Crystal	Symmetry	System	Theory	Remark	Result
intermetallic TaBe₁₂	#139	r2SCAN-relaxed structure	PBEsol + Boltzmann transport with a constant mean free path	the same calculation in r2SCAN missed its lab check	initial slope dρ_H/dB of the ordinary Hall resistivity for B ∥ a at 295 K (negative if electron-like) 1.34 ×10⁻¹⁰ m³/C; low-field ordinary Hall coefficient RH at 295 K for B ∥ c 1.25 ×10⁻¹⁰ m³/C; 295 K ordinary Hall coeff. (low field, avg. over directions, − for electrons, + for holes) 1.31 ×10⁻¹⁰ m³/C
CCH₂CH₂CHCCH₂CHC/Ir(211)	-	-	rev-vdW-DF2	-	smallest bond length between C of the adsorbate and Ir of the surface 2.00 Å; r_max(C–C), adsorbate-internal bonds 1.54 Å
loss of one O atom from adsorbed CH₂C(C)C(C)CH₂O to the Ru(0001) surface, leaving CH₂C(C)C(C)CH₂* and O*, at an oxygen precoverage of 11.8 atoms per nm²	-	in-plane cell area 1.02 nm²	RPBE//rev-vdW-DF2	not checked against measurements	ΔE of reaction with adsorbates at infinite separation -1.18 eV
amorphous In-Ga mixed oxide with a molar In-to-Ga ratio of 3:1	-	O atom (bonded to 4 In; 2.44 Å from the defect) at interstitial H (charge -1; as a hydroxyl; nearest metals In at 2.6 Å, Ga at 2.6 Å, In at 2.8 Å, In at 2.8 Å and In at 3.1 Å)	DFT-r2SCAN	such values missed their lab check; a learned potential made the glass; it may ionize in a larger cell; metals trap two of the electrons, and in HSE06 such forms are almost never as stable as charge +1; includes a lasting rearrangement of the glass	electric quadrupole coupling constant C_Q of the O-17 nucleus 2.75 MHz; EFG asymmetry parameter η 0.78
pentatitanium trisilicide	#193	neutral Ti vacancy (V_Ti), rich limits from the elemental reference phases or the onset of spontaneous vacancy formation, neglecting secondary compound phases	DFT-r2SCAN	not checked against measurements	defect formation energy (Ti-rich) 2.87 eV; defect formation energy (Si-rich) 1.56 eV
hafnium(IV) silicate	#141	O vacancy adjacent to the H interstitial (V_O–Hᵢ), defect charge -3, C1 point symmetry	RPBE at r2SCAN's lattice	-	H–Si bond length at the defect 1.729 Å
isolated Cu adatom on W(110) with 25% Ga in the top layer	-	-	r2SCAN+rVV10	this method missed its lab check on metal adatoms; the added element's arrangement is assumed	energy of adsorption from the free atom (negative for stable adsorption) -3.747 eV
clean Si(001)-2×1 with +3.0% in-plane biaxial strain	-	reaction SiH2Cl2(g) → SiHCl2* + H* (dissociative adsorption) at the two atoms of one dimer (bare Si and bare Si), A = 2.51 nm² per surface cell	transition-state theory on rev-vdW-DF2//r2SCAN+rVV10	r2SCAN+rVV10 missed its lab check on barriers	log k (base 10, s⁻¹) referenced to the adsorbed state, T = 800 °C 10.5; log k (base 10, s⁻¹) referenced to the adsorbed state, T = 1000 °C 10.7
m-zirconium oxide	-	Rh incorporated on the Zr sublattice (Rh_Zr), net spin moment: 1 μB for charge -2, 0 μB for charge -3	DFT-HSE06	one charge is never the lowest (negative U); such energies were too low in their lab check	Eem for electron capture at q = -2 (vertical, if radiative) 0.42 eV; vertical photoionisation energy for electron release from charge state -3 2.21 eV
the reaction Al(CH3)2* → Al(CH3)* + CH3* on Rh(111)	-	-	RPBE//rev-vdW-DF2	no saddle was found on the path	energy barrier of the proposed pathway from the adsorbed reactant 0.02 eV
monoclinic hafnium dioxide	-	Mo incorporated on the Hf sublattice (Mo_Hf), charge -2, spin 1, about C1 symmetry, nucleus: Mo with 6 O at 2.06 to 2.36 Å, part of the defect and with the most spin	PBEsol on HSE06 geometries	transition-metal guests' couplings missed their lab check; this charge is never the stable one; the orbital term is left out, and may be large	isotropic ⁹⁵Mo hyperfine coupling a 72.8 MHz; axial ⁹⁵Mo hyperfine coupling b (A∥ = a + 2b) -12.5 MHz
amorphous Si3N4	-	reaction Si-N + H2S → Si-SH + H-N of one molecule with one Si-N bond, at one 1.82 Å bond picked for a low transition state, with the attacked Si bonded to 4 N, and the leaving N to 3 Si at angles of 90° and 134° to the bond	rev-vdW-DF2 on r2SCAN+rVV10 geometries	barely checked against measurements; a learned potential made the glass; other bonds change too; probably about 0.2 eV too low, to judge by coupled cluster on molecules; the highest of 2 saddles	ΔE‡ (relative to the separated gas molecule and glass) 3.32 eV